First-principles data

compound & symmetry & case & functional & remark & result \\
\hline
AuAl$_2$ & Fm-3m & point defect P$_{\mathrm{i}}$, host Au forced off its site and replaced there by P, exposed to 1 bar P2 gas, compound formation suppressed & RPBE on rescaled r2SCAN geometries & not checked against measurements; the lowest interstitial has a host atom off its site, which may take a high barrier to reach; in the undisturbed crystal it would dissolve less, bind to vacancies more strongly and perhaps move faster & log10 of the phosphorus solubility (atoms per host atom) at 100 °C -20.1; log10 of the phosphorus solubility (atoms per host atom) at 400 °C -12.9; log10 of the phosphorus solubility (atoms per host atom) at 800 °C -9.4 \\
alpha-Al2O3 & R-3c & N on O's site next to interstitial Cu, charge +3, spin 3/2, about C1 symmetry, nucleus: O with 4 Al at 1.85 to 1.98 Å, 2.58 Å from the atom with the most spin & PBEsol on HSE06 geometries & - & isotropic hyperfine interaction with the oxygen-17 nucleus -3.60 MHz; axial component of the ¹⁷O hyperfine tensor, (A∥ − A$_{iso}$)/2 -4.08 MHz; ¹⁷O C$_Q$ 2.51 MHz; atomic spin population (Voronoi partitioning) 0.071 electrons \\
amorphous oxide of Ga and Zn in the atomic ratio 1:1 & - & Zn atom (bonded to 4 O; 2.43 Å from the defect) at interstitial H (charge -1; as a hydroxyl; nearest metals Zn at 2.4 Å, Zn at 2.4 Å, Zn at 2.6 Å, Zn at 2.7 Å and Zn at 3.2 Å) & LAK on r2SCAN geometries & such values missed their lab check; a learned potential made the glass; metals trap two of the electrons; includes a lasting rearrangement of the glass & nuclear quadrupole coupling constant C_Q of ⁶⁷Zn -7.8 MHz \\
(101) surface of α-cristobalite SiO$_2$ with a single-silanol density of 4.9 nm⁻² & - & etch step (*O)2SiF2 + HCl(g) + NH3(g) → (*O)SiClF2 + *OH + NH3(g) (HCl breaking the Si-O back bond, with NH3 as the proton's relay; once the site has reacted with 1 HF), simulation cell of 1.63 nm² & r2SCAN+rVV10 & a proton is already shared or passed in the adsorbed state & zero-point energy correction to the co-adsorption energy of the two reactant molecules 0.29 eV \\
the reactant complex of the gas-phase ligand exchange Al(CH3)2Cl + Si(CH3)3(N(CH3)2) → Al(N(CH3)2)(CH3)2 + SiCl(CH3)3 & - & singlet & r2SCAN-D4//ωB97X-D3(BJ) & not checked against measurements & H$_{rel}$ (298 K, separated reactants as zero) -117.3 kJ/mol \\
amorphous oxide of Ga and Zn in the atomic ratio 1:5 & - & O atom (bonded to 1 Ga and 3 Zn; 3.18 Å from the defect) at an O vacancy holding one H (charge -1; as H on metal; the missing O was bonded to 4 Zn; nearest metals Zn at 1.6 Å, Zn at 1.7 Å, Zn at 1.7 Å, Zn at 2.2 Å and Zn at 3.5 Å) & LAK on r2SCAN geometries & such values missed their lab check; a learned potential made the glass; metals trap two of the electrons, and in HSE06 such forms are almost never as stable as charge +1 & NQCC C_Q for ¹⁷O -3.39 MHz \\
rock-salt MgO with 1 Al and 1 Li on Mg sites in a 16-formula-unit supercell & - & lowest-energy config. found, stress = 0, SG I4/mmm, pseudocubic a ≤ b ≤ c & PBEsol on r2SCAN+rVV10 geometries & this method missed its lab check & electronic dielectric constant along a 3.15; high-frequency dielectric constant along b 3.15; electronic (ion-clamped) permittivity along c 3.15 \\
a Si dangling bond (backed by two O and one Si) near the interface of SiO2 on Si(110) & - & 1.4 Å into the amorphous SiO2 from interface 1, total charge 0, reaction: Si-Cl + H2O → Si-OH + HCl & r2SCAN+rVV10 & one path at one site in one model; not checked against measurements & ΔE$_{rxn}$ -0.03 eV \\